Calculated properties

| Compound | Space group | Case | Theory | Remark | Result |
|---|---|---|---|---|---|
| BaSnS3 | Pnma | F on S's site, site 4c at 0.21 0.25 0.79 | HSE06 hybrid DFT | further charges may be stable | ε(-1/+1) − E_v 1.56 eV; E_c − ε(-1/+1) 0.13 eV |
| alpha-quartz SiO2 | P3221 | Mg on Si's site next to interstitial Cu | PBE0 | the host may rearrange around Mg_Si–Cu_i(-3); Mg_Si–Cu_i(-3) may not be converged; Mg_Si–Cu_i can rearrange into a lower defect | ε(-3/-1) − E_v 7.94 eV |
| alpha-aluminum oxide | - | complex formed by O-site F and Al-site Ti | r2SCAN meta-GGA | - | ε(+1/+2) − E_v 3.01 eV; ε(0/+1) − E_v 4.75 eV; ε(-2/0) − E_v 6.70 eV |
| MgCd2Te3 | Cc | Te-site N, Wyckoff position 4a (0.38, 0.42, 0.13) | r2SCAN+rVV10 with HSE06 band edges | - | ε(-1/0) − E_v 0.10 eV; E_c − ε(-1/0) 2.05 eV |